Computed values

We ran ωB97M-V//ωB97X-D3(BJ) on the gas-phase dissociation Zr(OiPr)4⁺ → Zr(OiPr)3 + OiPr⁺ (rearranged) (remark: not checked against measurements) and found that its dissociation energy D_0 is 1.90 eV.
We ran PBE0-D3(BJ)//ωB97X-D3(BJ) on the appearance of Br⁺ from gaseous SnH2Br under electron impact (co-products: SnH2 + 2 e⁻) (remark: not checked against measurements) and found that its thermochemical onset at 0 K is 14.18 eV.
When an O atom (bonded to H and S; donating an H bond to O) of intact adsorbed MeSO3H on p(2×1)-O/Mo(110) (0.5 ML, threefold hollow) (coverage 0.89 per nm²) is calculated with r²SCAN+rVV10 (remark: at best metastable, as a reacted form is lower), the O–H bond length is 1.04 Å, the O–S bond length is 1.54 Å, the H···O hydrogen-bond length (as donor) is 1.48 Å and the z coordinate relative to the highest non-hydrogen atom of the slab without adsorbate is 2.4 Å.
We ran r²SCAN on h-BN-like Ga0.75Sc0.25N with 2.08% Gd substitution on the cation sublattice, layers constrained to be planar (stress-free, one quasi-random Ga35Sc12GdN48 cell) (remark: not checked against measurements) and found that its ΔE vs. wurtzite (B4) is 271.8 meV per formula unit.
When an O atom (bonded to 2 In and 1 Ga; to 1 In, 1 Ga and 1 Zn without the defect; 3.41 Å from the defect) at an O vacancy holding one H (charge -1; as H on metal; the missing O was bonded to 1 In, 1 Ga and 1 Zn; nearest metals Zn at 1.6 Å, Ga at 2.0 Å, In at 2.5 Å, Ga at 3.2 Å and Zn at 3.7 Å) in InGaZnO4 in a low-density amorphous state at 4.75 g/cm³ is calculated with LAK on r²SCAN geometries (remark: such values missed their lab check; a learned potential made the glass; metals trap two of the electrons, and in HSE06 such forms are almost never as stable as charge +1), the electric quadrupole coupling constant C_Q of the O-17 nucleus is 4.64 MHz.
When gaseous TiCpMe⁻ (quartet, anion of: (cyclopentadienyl)(methyl)titanium) is calculated with ωB97X-D3(BJ) (remark: a ground state's spin is unsure; more diffuse functions might bind the anion more), the Hirshfeld charge of the titanium atom is 0.01 e, the Hirshfeld charge on the Cp ligand is -0.56 e, the total Hirshfeld charge of the methyl group is -0.44 e, the Hirshfeld spin population ρ_spin(Ti) is 2.43, the Hirshfeld ρ_spin(Cp) is 0.50 and the CH3 spin population (Hirshfeld) is 0.07.
When the gas-phase reaction CoCp2 + Si(OH)(NH2)3 → Co(OSi(NH2)3)Cp + CpH (second reactant: a molecular model of a silanol on nitride; surface modeled: silicon nitride) is calculated with ωB97X-D3(BJ) (remark: another of the model's groups binds in the highest saddle, which may lie too low), the activation entropy at 298 K and 1 bar (from separated reactants, quartet path) is -171.1 J/(mol K) and the zero-point contribution to the activation enthalpy (from separated reactants, quartet path) is -8.2 kJ/mol.
We ran TASK on the oxygen vacancy complexed with hydrogen in the vicinity of the interface of amorphous Al2O3 with bixbyite-type In2O3(001) (7.3 Å into the bixbyite In2O3 from interface 1) (remark: one site in one model; one charge is only metastable; the passivant doesn't stay bonded at the defect; its depth differs with its charge; the same calculation in HSE06 missed its lab check) and found that its ε(+3/+2) relative to the valence band maximum of bixbyite In2O3 is 2.72 eV.
When Na on B's site in cubic BAs (space group F-43m) is calculated with r²SCAN with HSE06 band edges (remark: not converged with the cell's size; may be too deep; such peaks were too low in GaN), the emission maximum assuming radiative electron capture by a center of charge +1 is 1.19 eV.
When HfI2 adsorbed on the Hf/N-terminated HfN(100) surface is calculated with RPBE//rev-vdW-DF2 (remark: the same calculation in rev-vdW-DF2 missed its lab check), the formation energy relative to Hf(s), HI(g) and H2(g) is -3.16 eV.
We ran PBEsol ΔSCF on r²SCAN+rVV10 geometries on a C atom (bonded to H, 2 C and Ru; one of 5 alike) of intact adsorbed (2,4-dimethylpentadienyl)(ethylcyclopentadienyl)ruthenium on hydroxylated monoclinic HfO2(-111), with 2.3 terminal OH and 2.3 bridging OH per nm² (coverage 0.76 per nm²) (remark: not checked against measurements) and found that its core-level C 1s binding-energy shift (relative to C bonded to H, 2 C and Ru in gaseous Ru(EtCp)(dmpd), 1.43, 1.43 and 2.19 Å from its heavy neighbours) is -0.03 eV.
When a Ge dangling bond (backed by two Si and one Ge) (charge 0; spin moment 1 μB; 1.4 Å into the Si0.5Ge0.5 from the interface; nearest its centre are Ge at 0.0 Å, Si at 2.4 Å and Si at 2.4 Å) in a stack of SiO2 on relaxed Si0.5Ge0.5(001) is calculated with PBEsol on HSE06 geometries (remark: atoms' shifts narrowly missed their lab check; one small model of the interface; the alloy is an ordered stand-in), the defect-induced initial-state Ge 2p CLS of a single atom at 0.0 Å from the centre of the defect is 0.07 eV, the defect-induced initial-state Si 2p binding-energy shift for one atom 2.4 Å from the defect center (lower-valued of 2 site types at that distance) is -0.01 eV, the defect-induced initial-state Si 2p binding-energy shift for one atom 2.4 Å from the defect center (higher-valued of 2 site types at that distance) is 0.06 eV, the defect-induced initial-state Ge 2p CLS of a single atom at 2.4 Å from the centre of the defect is 0.04 eV, the defect-induced O 1s BE shift without final-state effects (mean of 2 atoms 3.1 Å from the defect center) is 0.01 eV and the defect-induced initial-state Ge 2p CLS of a single atom at 3.4 Å from the centre of the defect is 0.04 eV.